DFT results

monoclinic V4Pb3Ba3S16 in #12 by PBEsol -> formation enthalpy -0.99 eV atom⁻¹
tetragonal TiSnMg2O6 in #123 by PBE -> formation enthalpy -1.96 eV atom⁻¹